Calculated properties

Q: What does DFT-r2SCAN give for KY4Ge5 (space group Cmcm)?
A: The density is 5.19 g/cm³, the energy above competing phases is 30 meV/atom, the cohesive energy is 4.48 eV/atom and the states at Fermi level is 0.44 per eV per atom.

Q: What does r2SCAN+rVV10 give for TlMg2AlTe4 (space group I-42m)?
A: The density is 5.05 g/cm³, the energy above competing phases is 94 meV/atom and the cohesive energy is 3.16 eV/atom.

Q: What does r2SCAN+rVV10 give for Cd2TeS (space group R3m)?
A: The density is 5.39 g/cm³, the energy above competing phases is 53 meV/atom and the cohesive energy is 2.64 eV/atom.

Q: What does DFT-r2SCAN give for NaSc6OsI12 (space group R-3)?
A: The density is 4.80 g/cm³, the energy above competing phases is 24 meV/atom and the cohesive energy is 3.71 eV/atom.

Task: estimate the DFT-r2SCAN result for Sr4Ir2O9 (space group P321).
Answer: density 6.67 g/cm³, energy above competing phases 36 meV/atom and cohesive energy 5.25 eV/atom

Task: estimate the DFT-r2SCAN result for Zn2Ga2S5 (space group P1).
Answer: density 3.85 g/cm³ and cohesive energy 3.47 eV/atom

Task: estimate the DFT-r2SCAN result for Ba2OsO6 (space group I4/m) (treated as non-magnetic).
Answer: density 6.63 g/cm³ and cohesive energy 5.33 eV/atom

Q: What does r2SCAN+rVV10 give for niobium(V) oxide (space group Pmmn)?
A: The density is 4.53 g/cm³, the energy above competing phases is 30 meV/atom and the cohesive energy is 6.87 eV/atom.
As measured, Nb2O5 (phase not stated) has a density of 4.47 g/cm³ and a cohesive energy of 6.85 eV per atom (atomization enthalpy at 298 K, from measured heats, thermochemical cycle).

Task: estimate the optB86b-vdW result for TaMoTe2S2 (space group R-3m).
Answer: density 7.51 g/cm³, energy above competing phases 39 meV/atom and states at Fermi level 0.57 per eV per atom

Q: What does DFT-r2SCAN give for V7S13 (space group P1)?
A: The density is 3.55 g/cm³, the energy above competing phases is 23 meV/atom and the cohesive energy is 4.63 eV/atom.

Q: What does DFT-r2SCAN give for Ca15Ge7Si2O32 (space group P1)?
A: The density is 3.48 g/cm³, the energy above competing phases is 32 meV/atom and the cohesive energy is 5.66 eV/atom.

Q: What does DFT-r2SCAN give for ScIn7O12 (space group R-3)?
A: The density is 6.85 g/cm³, the energy above competing phases is 26 meV/atom and the cohesive energy is 4.82 eV/atom.

Q: What does DFT-r2SCAN give for Sr2AgSF3 (space group P4/nmm)?
A: The density is 4.99 g/cm³, the energy above competing phases is 1 meV/atom and the cohesive energy is 4.83 eV/atom.

Q: What does DFT-r2SCAN give for dimolybdenum nitride (space group I4_1/amd)?
A: The density is 9.53 g/cm³, the energy above competing phases is 44 meV/atom, the cohesive energy is 5.67 eV/atom and the states at Fermi level is 0.68 per eV per atom.
Experiment gives it a density of 9.3 g/cm³ (β, tetragonal).

Q: What does SCAN give for CaGe2O5 (space group Pbam)?
A: The density is 5.06 g/cm³.
Experimentally, CaGe2O5 (phase not stated) has a density of 4.86 g/cm³.

Task: estimate the DFT-r2SCAN result for Y2Ni9B (space group P6/mmm).
Answer: density 7.80 g/cm³, energy above competing phases 3 meV/atom, cohesive energy 5.07 eV/atom and states at Fermi level 0.66 per eV per atom

Task: estimate the DFT-r2SCAN result for Hf4InN (space group P2/m).
Answer: density 12.45 g/cm³, energy above competing phases 70 meV/atom, cohesive energy 6.18 eV/atom and states at Fermi level 0.42 per eV per atom

Task: estimate the r2SCAN+U+rVV10 result for K2Cu7Sn2O12 (space group C2/m).
Answer: density 4.87 g/cm³ and energy above competing phases 94 meV/atom

Q: What does DFT-r2SCAN give for Li5BiMgSn5O16 (space group C222_1)?
A: The density is 5.54 g/cm³, the energy above competing phases is 24 meV/atom and the cohesive energy is 4.55 eV/atom.

Q: What does r2SCAN+rVV10 give for NaAlTe2 (space group Fdd2)?
A: The density is 4.02 g/cm³ and the cohesive energy is 3.28 eV/atom.

Q: What does r2SCAN+rVV10 give for MgZn3Te4 (space group P-43m)?
A: The density is 5.16 g/cm³, the energy above competing phases is 17 meV/atom and the cohesive energy is 2.75 eV/atom.

Task: estimate the DFT-r2SCAN result for RbHf2Ti3C4O2 (space group P-3m1).
Answer: density 7.63 g/cm³, energy above competing phases 59 meV/atom, cohesive energy 6.87 eV/atom and states at Fermi level 0.09 per eV per atom

Q: What does DFT-r2SCAN give for Cs5K3BaTi2O9 (space group P-1)?
A: The density is 4.20 g/cm³ and the cohesive energy is 4.40 eV/atom.

Task: estimate the DFT-r2SCAN result for Pb2As2O7 (space group C2).
Answer: density 6.18 g/cm³, energy above competing phases 41 meV/atom and cohesive energy 4.23 eV/atom
Experimentally, Pb2As2O7 (phase not stated) has a density of 6.85 g/cm³ (288 K).